In experiments on Pb (P63/mmc), the bulk modulus is 46.63 GPa (hcp, high-pressure phase, extrapolated to zero pressure, diamond anvil XRD). We ran r2SCAN on hcp Pb in P6_3/mmc and found that its bulk modulus is 44 GPa.
When Tl6RuO6 in R-3 is calculated with r2SCAN, the volume is 18 Å³ per atom.
When the 119Sn Mössbauer effect in Na2MgSnSe4 (sodium magnesium tin selenide) in C2 is calculated with r2SCAN+rVV10, the isomer shift against CaSnO3 or SnO2 (Sn) is 1.54 mm/s, the quadrupole splitting (Sn) is -0.54 mm/s, the field gradient Vzz (Sn) is 6.46 ×10²¹ V/m² and the field gradient's asymmetry (Sn) is 0.32.
When K3Na2IrO6 (potassium sodium iridium oxide) in C2/m is calculated with r2SCAN, the sizes of spin moments (with spin-orbit coupling, Ir) is 0.72 μB and the net spin moment (with spin-orbit coupling) is 1.86 μB per formula unit.
We ran r2SCAN on V6CoAl intermetallic in Pm-3 and found that its plasma frequency is 3.00 eV, its rms Fermi velocity is 2.02 ×10⁵ m/s and its resistivity times mean free path is 12.4 ×10⁻¹⁶ Ω m².
When La2HAsO in I-4m2 is calculated with r2SCAN, the electron density of states mass is 0.54 m_e, the effective density of conduction states at 300 K is 1e+19 per cm³, the distance to the next conduction band is 1.31 eV, the hole mass is 0.77 m_e, the hole density of states mass is 2.6 m_e and the effective density of valence states at 300 K is 1e+20 per cm³.
We ran r2SCAN+U on Ti3O5 (titanium oxide) in P2/c and found that its Curie Weiss temperature is -95 K.
We ran r2SCAN on MoInSn in Fddd and found that its mean Bader charge (Mo) is 0.03 e, its mean Bader charge (In) is 0.09 e and its mean Bader charge (Sn) is -0.12 e.